Computed values

PBEsol predicts that AuMoFr₂I₆ [#225] has a magnetization M of 0.30 μB/atom.
PBEsol predicts that Ta3AlC [Cmcm] has a lowest zone-centre optic mode frequency (negative when imaginary) of 88.24 cm^-1.